Computed values

Q: What does DFT-r2SCAN give for BaPdO3 (C2/m)?
A: The electrons per atom (filled shells, Ba 5p) is 5.9, the band centre from the valence band top (filled shells, Ba 5p) is -10.95 eV, the electrons per atom (filled shells, Pd 4d) is 7.9, the band centre from the valence band top (filled shells, Pd 4d) is -3.92 eV, the electrons per atom (filled shells, O 2p) is 5.0 and the band centre from the valence band top (filled shells, O 2p) is -2.65 eV.

Q: What does DFT-r2SCAN give for Mg2PtIn (P63/mmc)?
A: The states at the Fermi level per eV per atom of its element (Pt 5d) is 0.15, the states at the Fermi level per eV per atom of its element (In 5s) is 0.057 and the states at the Fermi level per eV per atom of its element (In 5p) is 0.60.

Q: What does r²SCAN+U+rVV10 give for FeI₂F₂ (Cmmm)?
A: The nearest neighbours (Fe–F) is 1.80 Å and the nearest neighbours (Fe–I) is 2.89 Å.

Task: estimate the DFT-r2SCAN result for Sm2ReC2 (Pnma).
Answer: elastic constant (C44) 49.4 GPa, elastic constant (C55) 80.5 GPa and elastic constant (C66) 62.3 GPa

Q: What does DFT-r2SCAN give for BaCa2AgF8 (P-1)?
A: The field gradient Vzz (Ag) is -14.5 ×10²¹ V/m², the field gradient's asymmetry (Ag) is 0.59, the field gradient Vzz (Ba) is -8.19 ×10²¹ V/m², the field gradient's asymmetry (Ba) is 0.29, the quadrupole coupling size (Ba) is 46.8 MHz and the highest NQR line (Ba) is 23.7 MHz.

Task: estimate the DFT-r2SCAN result for Sr2Ir3AgGe4 (P-4m2).
Answer: nearest neighbours (Ir–Ge) 2.47 Å, nearest neighbours (Ag–Ge) 2.58 Å and nearest neighbours (Sr–Ge) 3.31 Å

Task: estimate the DFT-HSE06 result for Sr₈RuIr₃O₁₆ (strontium ruthenium iridium oxide) (I-4).
Answer: computed band gap 1.0 eV

Q: What does DFT-r2SCAN give for intermetallic Y₂GaSn₂ (C2/m)?
A: The permittivity at 633 nm (ε1) is 6.1 and the permittivity at 633 nm (ε2) is 20.

Task: estimate the r²SCAN+rVV10 result for C24H20N4O4 (P-1).
Answer: volume 9 Å³/atom

Q: What does DFT-r2SCAN give for intermetallic BaSr₄In₂ (R-3m)?
A: The states at the Fermi level is 0.17 per eV per atom.

Task: estimate the DFT-r2SCAN result for Ca₄FeN₄ (calcium iron nitride) (Ibca).
Answer: electrons per atom (filled shells, Fe 3d) 6.2, band centre from the valence band top (filled shells, Fe 3d) -3.36 eV, electrons per atom (filled shells, N 2p) 4.6 and band centre from the valence band top (filled shells, N 2p) -2.45 eV

Q: What does r²SCAN+rVV10 give for Y₆SbAs₂Se₃ (C2/m)?
A: The interband ε2 (0.5 eV) is 26, the interband ε2 (0.75 eV) is 7.0, the interband ε2 (1 eV) is 2.8, the interband ε2 (1.25 eV) is 1.6, the interband ε2 (1.5 eV) is 1.1 and the interband ε2 (2 eV) is 2.6.

Q: What does DFT-r2SCAN give for BaAgF6 (P-1)?
A: The bulk modulus is 42 GPa.

Task: estimate the DFT-r2SCAN result for TaFeB (tantalum iron boride) (P-62m).
Answer: states at Fermi level with spin-orbit coupling 0.39 per eV per atom and cohesive energy with spin-orbit coupling 6.67 eV/atom

Q: What does DFT-r2SCAN give for VNi₆Ge (vanadium nickel germanide) (P4/mmm)?
A: The electrons per atom (filled shells, Ge 4p) is 3.2 and the band centre from the Fermi level (filled shells, Ge 4p) is -5.10 eV.

Q: What does r²SCAN+rVV10 shifted to the HSE06 gap give for Rb3Sc2InS6 (C2/m)?
A: The refractive index at 589 nm (perpendicular to the ab plane) is 2.29, the refractive index at 589 nm (along b) is 2.48 and the refractive index at 589 nm (along a) is 2.48.